InGaZnO4 quenched into the amorphous state at 3 K ps⁻¹, Ga atom (bonded to 4 O at 1.86 to 1.97 Å), defect-free, melt-quenched sample 5 by r2SCAN (remark: such values missed their lab check; a learned potential made the glass; the sign means little, as η is near 1) -> gallium-71 quadrupolar coupling C_Q 27.4 MHz, quadrupolar asymmetry parameter ηQ 0.98